Simulation summary

compound; space group; case; method; result
ScPd2Hg; Fm-3m; -; r²SCAN+rVV10; heat of formation -0.70 eV per atom
CsCoSn4; I4/mcm; (001) surface, another cut, no spin; PBE; surface energy σ 0.30 J/m^2
HfIr3B4; P6_3/m; -; PBEsol; heat of formation -0.56 eV per atom
Ba3Er2O5Te; P4/mmm; -; r²SCAN; "depth of the in-gap state of the self-trapped hole 1.06 eV; self-trapping energy E_ST of a hole 0.17 eV"